First-principles data

Task: estimate the r²SCAN result for a Zn atom (bonded to 4 O; 3.10 Å from the defect) at interstitial H (charge -1; as a hydroxyl; nearest metals Zn at 2.5 Å, In at 2.7 Å, In at 2.7 Å, Zn at 3.1 Å and In at 3.3 Å) in amorphous InGaZnO4 of low density (5.24 g/cm³) (remark: not checked against measurements; a learned potential made the glass; it may ionize in a larger cell; metals trap two of the electrons, and in HSE06 such forms are almost never as stable as charge +1; includes a lasting rearrangement of the glass; without the cell's charged background, about 0.2 eV higher per unit of positive charge; with the core hole its sign may differ).
Answer: Zn 1s XPS binding energy shift (initial-state approximation) referenced to the mean of all Zn sites in the defect-free film -0.25 eV and defect-induced initial-state shift in the Zn 1s binding energy of the same atom -0.13 eV